{"formula": "Mg4ZrPt5", "sg": "P4/mmm", "xc": "r²SCAN", "mean Bader charge (Mg) [e]": 1.62, "mean Bader charge (Zr) [e]": 1.61, "mean Bader charge (Pt) [e]": -1.62}
{"formula": "Ag2SO3", "sg": "P21/c", "xc": "r²SCAN shifted to the HSE06 gap", "refractive index at long wavelengths": 2.04, "electronic permittivity": 4.14, "refractive index at 589 nm": 2.11, "birefringence at long wavelengths": 0.090, "birefringence at 589 nm": 0.128, "Abbe number": 17}
{"formula": "KCdIn6", "sg": "P4/mmm", "xc": "r²SCAN", "plasma frequency [eV]": 3.96, "rms Fermi velocity [×10⁵ m/s]": 7.85, "resistivity times mean free path [×10⁻¹⁶ Ω m²]": 27.7, "lowest plasma frequency [eV]": 2.45, "highest plasma frequency [eV]": 4.53, "resistivity times mean free path along best axis [×10⁻¹⁶ Ω m²]": 22.2}
{"formula": "CuCrSnSe4", "sg": "Imma", "xc": "r²SCAN", "nearest neighbours (Cu–Se) [Å]": 2.42, "nearest neighbours (Cr–Se) [Å]": 2.56, "nearest neighbours (Sn–Se) [Å]": 2.69}
{"formula": "calcium peroxide (CaO2)", "sg": "I4/mmm", "xc": "HSE06", "calculated least direct gap [eV]": 5.05, "calculated band gap with spin-orbit coupling [eV]": 5.03}
{"formula": "Mg4SiTe6", "sg": "Cc", "xc": "r²SCAN", "r2SCAN gap without the coupling [eV]": 1.07}
{"formula": "K4ZnBi2", "sg": "C2221", "xc": "r²SCAN shifted to the HSE06 gap + spin-orbit coupling", "refractive index at long wavelengths": 2.75, "electronic permittivity": 7.58, "refractive index at 589 nm": 3.31, "birefringence at long wavelengths": 0.754, "birefringence at 589 nm": 1.020, "onset of direct absorption at 1 per μm [eV]": 1.15}
{"formula": "Dy11In6Si4", "sg": "I4/mmm", "xc": "r²SCAN", "electrons per atom (filled shells, Dy 5d)": 2.0, "band centre from the Fermi level (filled shells, Dy 5d) [eV]": -1.82, "electrons per atom (filled shells, In 5s)": 1.1, "band centre from the Fermi level (filled shells, In 5s) [eV]": -5.54, "electrons per atom (filled shells, In 5p)": 2.3, "band centre from the Fermi level (filled shells, In 5p) [eV]": -1.95}
{"formula": "BaAuGa11", "sg": "C2/m", "xc": "r²SCAN", "states at the Fermi level per eV per atom of its element (Ba 5d)": 0.30, "states at the Fermi level per eV per atom of its element (Au 5d)": 0.096, "states at the Fermi level per eV per atom of its element (Ga 4s)": 0.097, "states at the Fermi level per eV per atom of its element (Ga 4p)": 0.25}
{"formula": "LaMgPdSn2", "sg": "I-4m2", "xc": "r²SCAN", "interband ε2 (0.5 eV)": 9.6, "interband ε2 (0.75 eV)": 27, "interband ε2 (1 eV)": 46, "interband ε2 (1.25 eV)": 22, "interband ε2 (1.5 eV)": 20, "interband ε2 (2 eV)": 17}
{"formula": "Na2Ag3Cd", "sg": "R-3m", "xc": "r²SCAN", "nearest neighbours (Ag–Cd) [Å]": 2.83, "nearest neighbours (Na–Ag) [Å]": 3.31}
{"formula": "KTl2LaCl6", "sg": "P21/c", "xc": "r²SCAN+rVV10", "nearest neighbours (La–Cl) [Å]": 2.79, "nearest neighbours (K–Cl) [Å]": 3.05, "nearest neighbours (Tl–Cl) [Å]": 3.08}
{"formula": "CaMnF6", "sg": "R-3", "xc": "r²SCAN+U", "hole mass (in the ab plane) [m_e]": 7.3, "hole mass (along c) [m_e]": 6.9}
{"formula": "C49 zirconium disilicide", "xc": "r²SCAN", "interband ε2 (0.5 eV)": 27, "interband ε2 (0.75 eV)": 29, "interband ε2 (1 eV)": 27, "interband ε2 (1.25 eV)": 24, "interband ε2 (1.5 eV)": 22, "interband ε2 (2 eV)": 24}
{"formula": "CmIn", "sg": "P4/mmm", "xc": "r²SCAN", "net moment [μB per formula unit]": 0.00}
{"formula": "TlU2O6", "sg": "Imma", "xc": "r²SCAN+U", "electron effective mass [electron masses]": 24.00}
{"formula": "Ag3MnBr2F6", "sg": "C2/m", "xc": "r²SCAN+U", "electrons per atom (filled shells, F 2p)": 5.6, "band centre from the Fermi level (filled shells, F 2p) [eV]": -3.85}
{"formula": "YNiZn", "sg": "Pmma", "xc": "r²SCAN", "interband ε2 (3 eV)": 11, "interband ε2 (5 eV)": 5.2}
{"formula": "Nd(S2O7)(HSO4)", "sg": "P21/c", "xc": "r²SCAN", "formation energy [eV per atom]": -1.81}
{"formula": "Au6ZnSn", "sg": "C2/m", "case": "recoil-free γ-ray resonance absorption by tin-119", "xc": "r²SCAN", "isomer shift against CaSnO3 or SnO2 (Sn) [mm/s]": 2.40, "quadrupole splitting (Sn) [mm/s]": 0.48, "field gradient Vzz (Sn) [×10²¹ V/m²]": -5.74, "field gradient's asymmetry (Sn)": 0.06}
{"formula": "Pb5Bi2S8", "sg": "P-3m1", "xc": "r²SCAN+rVV10", "electrons per atom (filled shells, Pb 6s)": 1.9, "band centre from the valence band top (filled shells, Pb 6s) [eV]": -7.28, "electrons per atom (filled shells, Pb 6p)": 1.5, "electrons per atom (filled shells, Bi 6s)": 2.0, "band centre from the valence band top (filled shells, Bi 6s) [eV]": -10.48, "electrons per atom (filled shells, Bi 6p)": 2.2}
{"formula": "Sc2TaCo5B2", "sg": "P4/mbm", "xc": "r²SCAN", "plasma frequency [eV]": 2.65, "rms Fermi velocity [×10⁵ m/s]": 3.29, "resistivity times mean free path [×10⁻¹⁶ Ω m²]": 24.9, "lowest plasma frequency [eV]": 1.54, "highest plasma frequency [eV]": 4.04, "resistivity times mean free path along best axis [×10⁻¹⁶ Ω m²]": 11.8}
{"formula": "Ti3Cu4Sn2", "sg": "P-62m", "xc": "r²SCAN", "nearest neighbours (Cu–Cu) [Å]": 2.48, "nearest neighbours (Ti–Cu) [Å]": 2.54, "nearest neighbours (Cu–Sn) [Å]": 2.55}
{"formula": "LaSn2S4", "sg": "Cmcm", "xc": "HSE06", "calculated band gap [eV]": 0.00}